First-principles data

ordered Na0.5Li0.5TaO2 (R3m, rhombohedral), temperature: 300 | DFT-r2SCAN | r2SCAN-BTE phonon thermal conductivity at 300 K, maximised over all directions: 33.22 W/(m K) | lowest directional κL at 300 K (r2SCAN, phonon BTE): 6.15 W/(m K) | anisotropy factor κ_lat(max)/κ_lat(min) at T = 300 K from the BTE with the r2SCAN meta-GGA: 5.40 | isotopically pure average lattice thermal conductivity at 300 K (r2SCAN, BTE): 24.26 W/(m K) | ⟨Γ/ω⟩ (phonon BTE, r2SCAN, 300 K): 1.7 % | wave-like tunneling fraction of the lattice thermal conductivity at 300 K from the Boltzmann transport equation with r2SCAN: 1 %
NaCdVO4 (Cmcm, orthorhombic), temperature: 300 | DFT-r2SCAN | r2SCAN-BTE phonon thermal conductivity at 300 K, maximised over all directions: 2.79 W/(m K) | isotopically pure average lattice thermal conductivity at 300 K (r2SCAN, BTE): 2.41 W/(m K) | four-phonon (4ph) share of scattering among the phonons responsible for heat transport at 300 K from the Peierls–Boltzmann equation in r2SCAN: 22 % | phonon MFP at 50% of cumulative κL at 300 K from the Boltzmann transport equation with r2SCAN: 7.9 nm | a-axis lattice thermal conductivity at 300 K (r2SCAN, phonon BTE): 2.39 W/(m K) | b-axis κl at T = 300 K obtained by solving the BTE with the r²SCAN functional: 2.05 W/(m K)
strontium lanthanum gallate (I4mm, tetragonal), temperature: 300 | DFT-r2SCAN | r2SCAN-BTE phonon thermal conductivity at 300 K, maximised over all directions: 4.17 W/(m K) | isotopically pure average lattice thermal conductivity at 300 K (r2SCAN, BTE): 4.07 W/(m K) | four-phonon (4ph) share of scattering among the phonons responsible for heat transport at 300 K from the Peierls–Boltzmann equation in r2SCAN: 14 % | phonon MFP at 50% of cumulative κL at 300 K from the Boltzmann transport equation with r2SCAN: 45.1 nm
BePdS2 (P-4m2, tetragonal), temperature: 300 | DFT-r2SCAN | r2SCAN-BTE phonon thermal conductivity at 300 K, maximised over all directions: 46.43 W/(m K) | lowest directional κL at 300 K (r2SCAN, phonon BTE): 15.43 W/(m K) | anisotropy factor κ_lat(max)/κ_lat(min) at T = 300 K from the BTE with the r2SCAN meta-GGA: 3.01 | isotopically pure average lattice thermal conductivity at 300 K (r2SCAN, BTE): 39.27 W/(m K) | ⟨Γ/ω⟩ (phonon BTE, r2SCAN, 300 K): 0.4 % | wave-like tunneling fraction of the lattice thermal conductivity at 300 K from the Boltzmann transport equation with r2SCAN: 0.0 %
marcasite-type OsAs2, temperature: 300 | DFT-r2SCAN | r2SCAN-BTE phonon thermal conductivity at 300 K, maximised over all directions: 30.99 W/(m K) | isotopically pure average lattice thermal conductivity at 300 K (r2SCAN, BTE): 29.90 W/(m K) | four-phonon (4ph) share of scattering among the phonons responsible for heat transport at 300 K from the Peierls–Boltzmann equation in r2SCAN: 4 % | phonon MFP at 50% of cumulative κL at 300 K from the Boltzmann transport equation with r2SCAN: 60.8 nm | a-axis lattice thermal conductivity at 300 K (r2SCAN, phonon BTE): 27.57 W/(m K) | b-axis κl at T = 300 K obtained by solving the BTE with the r²SCAN functional: 29.84 W/(m K)
SrGa4As4 (P-3m1), temperature: 300, grain: 50 | DFT-r2SCAN | r2SCAN-BTE phonon thermal conductivity at 300 K, maximised over all directions: 11.46 W/(m K) | isotopically pure average lattice thermal conductivity at 300 K (r2SCAN, BTE): 10.79 W/(m K) | four-phonon (4ph) share of scattering among the phonons responsible for heat transport at 300 K from the Peierls–Boltzmann equation in r2SCAN: 7 % | phonon MFP at 50% of cumulative κL at 300 K from the Boltzmann transport equation with r2SCAN: 44.5 nm | a-axis lattice thermal conductivity at 300 K (r2SCAN, phonon BTE): 11.46 W/(m K) | b-axis κl at T = 300 K obtained by solving the BTE with the r²SCAN functional: 11.46 W/(m K)
DyThSbO2 (P4/nmm), temperature: 300 | DFT-r2SCAN | r2SCAN-BTE phonon thermal conductivity at 300 K, maximised over all directions: 8.98 W/(m K) | isotopically pure average lattice thermal conductivity at 300 K (r2SCAN, BTE): 6.90 W/(m K) | four-phonon (4ph) share of scattering among the phonons responsible for heat transport at 300 K from the Peierls–Boltzmann equation in r2SCAN: 8 % | phonon MFP at 50% of cumulative κL at 300 K from the Boltzmann transport equation with r2SCAN: 18.6 nm
Ca3UN4 (Cmmm, orthorhombic), temperature: 300 | r²SCAN+rVV10 | r2SCAN-BTE phonon thermal conductivity at 300 K, maximised over all directions: 10.24 W/(m K) | lattice thermal conductivity along the least conductive direction at 300 K (dispersion-corrected r2SCAN): 7.61 W/(m K) | lattice thermal conductivity anisotropy κ_max/κ_min at 300 K (dispersion-corrected r2SCAN): 1.3 | isotopically pure average lattice thermal conductivity at 300 K (r2SCAN, BTE): 9.04 W/(m K) | mean relative phonon linewidth at 300 K (dispersion-corrected r2SCAN): 2.0 % | wave-like tunneling fraction of the lattice thermal conductivity at 300 K from the Boltzmann transport equation with r2SCAN: 4 %
Ac2CoGaO6 (Fm-3m), temperature: 300 | r²SCAN+U | r2SCAN-BTE phonon thermal conductivity at 300 K, maximised over all directions: 4.37 W/(m K) | lowest directional κL at 300 K (r2SCAN, phonon BTE): 4.37 W/(m K) | anisotropy factor κ_lat(max)/κ_lat(min) at T = 300 K from the BTE with the r2SCAN meta-GGA: 1.00 | isotopically pure average lattice thermal conductivity at 300 K (r2SCAN, BTE): 4.37 W/(m K) | mean phonon Γ/ω (r2SCAN, 300 K): 3.5 % | phonon MFP at 50% of cumulative κL at 300 K from the Boltzmann transport equation with r2SCAN: 3.4 nm
Rb2SrCd2O4 (C2/m, monoclinic) | DFT-r2SCAN | r2SCAN-BTE phonon thermal conductivity at 300 K, maximised over all directions: 3.09 W/(m K) | phonon MFP at 50% of cumulative κL at 300 K from the Boltzmann transport equation with r2SCAN: 21.9 nm | isotopically pure average lattice thermal conductivity at 300 K (r2SCAN, BTE): 2.68 W/(m K) | four-phonon (4ph) share of scattering among the phonons responsible for heat transport at 300 K from the Peierls–Boltzmann equation in r2SCAN: 10 %
YInO3 (P63cm), temperature: 300 | DFT-r2SCAN | r2SCAN-BTE phonon thermal conductivity at 300 K, maximised over all directions: 12.66 W/(m K) | isotopically pure average lattice thermal conductivity at 300 K (r2SCAN, BTE): 12.26 W/(m K) | four-phonon (4ph) share of scattering among the phonons responsible for heat transport at 300 K from the Peierls–Boltzmann equation in r2SCAN: 3 % | phonon MFP at 50% of cumulative κL at 300 K from the Boltzmann transport equation with r2SCAN: 101.6 nm
ordered K2.5Na2.5TlO4 (Pmc2_1, orthorhombic), temperature: 300 | DFT-r2SCAN | r2SCAN-BTE phonon thermal conductivity at 300 K, maximised over all directions: 1.01 W/(m K) | isotopically pure average lattice thermal conductivity at 300 K (r2SCAN, BTE): 0.84 W/(m K) | four-phonon (4ph) share of scattering among the phonons responsible for heat transport at 300 K from the Peierls–Boltzmann equation in r2SCAN: 15 % | phonon MFP at 50% of cumulative κL at 300 K from the Boltzmann transport equation with r2SCAN: 7.7 nm
CsTaWN4 (P6_3, hexagonal), temperature: 300 | DFT-r2SCAN | r2SCAN-BTE phonon thermal conductivity at 300 K, maximised over all directions: 1.95 W/(m K) | lowest directional κL at 300 K (r2SCAN, phonon BTE): 1.18 W/(m K) | anisotropy factor κ_lat(max)/κ_lat(min) at T = 300 K from the BTE with the r2SCAN meta-GGA: 1.65 | isotopically pure average lattice thermal conductivity at 300 K (r2SCAN, BTE): 1.44 W/(m K) | mean phonon Γ/ω (r2SCAN, 300 K): 6.7 % | proportion of the phonon thermal conductivity due to interband tunnelling at 300 K in r2SCAN: 27 %
CaSc2S4 (C2/m, monoclinic), temperature: 300 | DFT-r2SCAN | r2SCAN-BTE phonon thermal conductivity at 300 K, maximised over all directions: 6.86 W/(m K) | isotopically pure average lattice thermal conductivity at 300 K (r2SCAN, BTE): 4.54 W/(m K) | four-phonon (4ph) share of scattering among the phonons responsible for heat transport at 300 K from the Peierls–Boltzmann equation in r2SCAN: 5 % | phonon MFP at 50% of cumulative κL at 300 K from the Boltzmann transport equation with r2SCAN: 22.7 nm
RbSrBi (P4/nmm), temperature: 300 | r²SCAN+rVV10 | r2SCAN-BTE phonon thermal conductivity at 300 K, maximised over all directions: 0.75 W/(m K) | lowest directional κL at 300 K (r2SCAN, phonon BTE): 0.44 W/(m K) | anisotropy factor κ_lat(max)/κ_lat(min) at T = 300 K from the BTE with the r2SCAN meta-GGA: 1.70 | isotopically pure average lattice thermal conductivity at 300 K (r2SCAN, BTE): 0.65 W/(m K) | ⟨Γ/ω⟩ (phonon BTE, r2SCAN, 300 K): 6.6 % | wave-like tunneling fraction of the lattice thermal conductivity at 300 K from the Boltzmann transport equation with r2SCAN: 9 %
KBeB3N4 (P1, triclinic), temperature: 300 | DFT-r2SCAN | r2SCAN-BTE phonon thermal conductivity at 300 K, maximised over all directions: 25.91 W/(m K) | isotopically pure average lattice thermal conductivity at 300 K (r2SCAN, BTE): 19.58 W/(m K) | four-phonon (4ph) share of scattering among the phonons responsible for heat transport at 300 K from the Peierls–Boltzmann equation in r2SCAN: 14 % | phonon MFP at 50% of cumulative κL at 300 K from the Boltzmann transport equation with r2SCAN: 17.4 nm